trigonal MgGeTeO6 in P-31c, V_{Mg}, chemical potentials set by the host's decomposition products by r²SCAN with HSE06 band edges -> charge-state +2 formation energy (EF at the VB maximum) 3.55 eV, charge-state -1 formation energy (EF at the VB maximum) 7.08 eV, charge-state -2 formation energy (EF at the VB maximum) 8.81 eV
monoclinic VInI4 in C2/m by r²SCAN+U+rVV10 -> E_f -0.63 eV/atom
diamond-cubic Ge in Fd-3m, As on Ge's site next to Bi on Ge's site by r2SCAN meta-GGA -> binding energy of the complex ((As_{Ge}-Bi_{Ge}) (q = +2) from As_{Ge} (q = +1) + Bi_{Ge} (q = +1), positive means attraction) -0.31 eV
3C-silicon carbide in F-43m, K_{Si}, Δμ at the growth limit of lowest defect ΔHf by r²SCAN with HSE06 band edges -> charge-state +2 formation energy (EF at the VB maximum) 8.54 eV, charge-state +1 formation energy (EF at the VB maximum) 8.00 eV, charge-state 0 formation energy (EF at the VB maximum) 9.53 eV, charge-state -1 formation energy (EF at the VB maximum) 11.62 eV, charge-state -2 formation energy (EF at the VB maximum) 14.23 eV
tetragonal Ni4YAs2 in P4_2/mnm, Nb as a dilute alloying solute by r2SCAN meta-GGA (remark: it replaces Y) -> ΔH_soln (at solute saturation) 0.70 eV, volume change of the host lattice -8.6 Å³ per solute atom
triclinic RuBaO4F(021) surface in P-1, terminated by O over O, O, O and BaRuF by r2SCAN meta-GGA -> electron work function 5.53 eV
CeNi4Si in Cmmm, (001) surface, ending in Ni2Si over CeNi2 and, on the other side, ending in CeNi2 over Ni2Si by r2SCAN meta-GGA -> avg. surface energy γs 2.01 J/m2, average of the principal surface stresses (mean of both faces, tension positive) 2.6 N/m
Mg2HgCdSe4 in I-42m, (001) surface, ending in Cd (out of HgCd) over 2 Se, from the bulk band edges by HSE06 hybrid DFT -> electron affinity 4.27 eV